DFT results

According to PBEsol on r2SCAN geometries, interstitial H (0.4 Å outside the electrode's outer plane that the polarization points towards; nearest its centre are H at 0.0 Å, W at 1.9 Å and W at 1.9 Å) in a stack of W(001)/Hf0.5Zr0.5O2 (orthorhombic)/W(001) + 6.0 O/nm² (remark: atoms' shifts narrowly missed their lab check; one small model of the interface; the stack has a lower, rebuilt form) has an initial-state W 4f binding-energy shift caused by the defect (one atom 2.9 Å from the defect's centre) of -0.05 eV, an initial-state W 4f binding-energy shift caused by the defect (one atom 3.0 Å from the defect's centre) of 0.00 eV, an initial-state W 4f binding-energy shift caused by the defect (one atom 3.1 Å from the defect's centre) of 0.03 eV, an initial-state W 4f binding-energy shift caused by the defect (one atom 3.8 Å from the defect's centre) of -0.05 eV, an initial-state W 4f binding-energy shift caused by the defect (one atom 3.9 Å from the defect's centre) of -0.02 eV and an initial-state W 4f binding-energy shift caused by the defect (mean over 2 atoms 4.0 Å from the defect's centre) of -0.01 eV.